Formula	Space group	System	Method	Result
L10 NiPd	-	(110) slab	DFT (PBEsol)	workfunction 5.09 eV
LaVMn2	P3	-	DFT (r2SCAN)	average volume per atom 20.6 Å³/atom
Co1 Cu1 O2 Rb1	#69	-	r2SCAN+U	ρ 4.53 g/cm^3; decomposition energy (negative if stable) 71 meV/atom
Ac1 Al4 La3 O12	#167	-	hybrid DFT (HSE06)	magnetization M 0.00 μ_B/atom